{"compound": "low-density amorphous InGaZnO₄ (5.24 g/cm³)", "system": "O atom (bonded to 1 In, 1 Ga and 2 Zn; 2.99 Å from the defect) at an O vacancy (charge +2; the missing O was bonded to 1 In, 1 Ga and 2 Zn; nearest metals In at 2.3 Å, Zn at 2.4 Å, Zn at 2.5 Å, Ga at 2.8 Å and Zn at 3.4 Å)", "method": "r²SCAN", "remark": "not checked against measurements; a learned potential made the glass; without the cell's charged background, about 0.2 eV higher per unit of positive charge; with the core hole its sign may differ", "O 1s BE shift (initial state only) vs. mean O BE of the defect-free film [eV]": 0.47, "initial-state oxygen 1s core-electron binding energy minus that of the same atom without the defect [eV]": 0.41}